Computed values

At the DFT-r2SCAN level, Ag3VTe4 (P-43m) shows a volume of 33 Å^3/atom.
At the PET-OMat-S (machine-learned potential) level, Sc3In3SnGe2Al3 (P-1) shows an incompressibility of 71 GPa.
At the DFT-r2SCAN level, Ca2Mg2AsS2Cl (Imm2) (constrained to the Ca2Mg2AsSe2Cl lattice) shows a mean nearest-neighbour (NN) spacing of 2.719 Å and a mean bond length between the S site and its 6 nearest neighbours of 2.876 Å.
According to DFT (LDA), Cu2InSbO6 (R3) (remark: doubtful: it includes the strain energy of another functional's geometry) has an E_f of -1.3 eV/atom.
According to SCAN, D022 Pd3In has a volume of 16 Å^3/atom.
According to DFT-r2SCAN, PbSnSSe (R-3m) (-3% biaxial strain in the (0001) plane) has a volume of 26 Å^3/atom.
According to r²SCAN+D3(BJ)-ATM, 2H-YCuO2 (P63/mmc) (+0.8% uniaxial strain along [0001]) has a strain energy per atom of 0.677 meV per atom and a uniaxial stress (+ tensile, − compressive) of 1.794 GPa.
According to DFT-HSE06, MgCu (Cmcm) (constrained to the MgZn lattice) has a calculated VBM–CBM gap of 0.0 eV.
At the DFT (LDA) level, Sc2SbTe (R-3m) shows a softest optical mode frequency at q = 0 (negative if unstable) of 124.8 cm⁻¹.
According to DFT-r2SCAN, Y3ScPt4 (P4/mmm) has an E_f of -1.3 eV/atom.
According to DFT-r2SCAN, MgZnSe2 (P-4m2) has a calculated lowest direct band-gap energy E_dir of 2.441 eV.
According to DFT-PBEsol, MoRu (P2_1/m) has an electronic DOS in a window of about ±0.2 eV centered on the Fermi energy of 1.058 states/eV per atom, an orientationally averaged unscreened plasma frequency of 7.662 eV and a direction-averaged ρλ of 5.105 10⁻¹⁶ Ω m².